Calculated properties

[r²SCAN] MgCoSi (Pnma): single-crystal elastic constant C44 = 65.3 GPa, single-crystal elastic constant C55 = 68.9 GPa, single-crystal elastic constant C66 = 58.3 GPa
[r²SCAN] MnAg2GeS4 (Pna2_1): DOS effective mass md* of the conduction band = 0.29 m_0, Nc at room temperature = 3.9e+18 per cm³, energy offset of the next same-spin conduction band = 0.38 eV, hole effective mass mp* = 1.5 m_0, hole density-of-states effective mass = 2.0 m_0, VB effective density of states at room temperature = 7.1e+19 per cm³
[r2SCAN+U] Ba4CoRe2O12 (R-3m): main component Vzz of the EFG tensor at Co = 9.56 ×10²¹ V/m², Co-site field-gradient asymmetry parameter = 0.00, size of the Co NMR quadrupolar coupling CQ = 97.1 MHz, highest NQR transition frequency for Co = 20.8 MHz, main component Vzz of the EFG tensor at Re = 3.97 ×10²¹ V/m², Re-site field-gradient asymmetry parameter = 0.00
[r2SCAN+rVV10] CsPmSnS3 (P21/m): average Bader volume per Cs atom = 38.4 Å³, average Bader volume per Pm atom = 18.5 Å³, average Bader volume per Sn atom = 24.3 Å³, average Bader volume per S atom = 35.0 Å³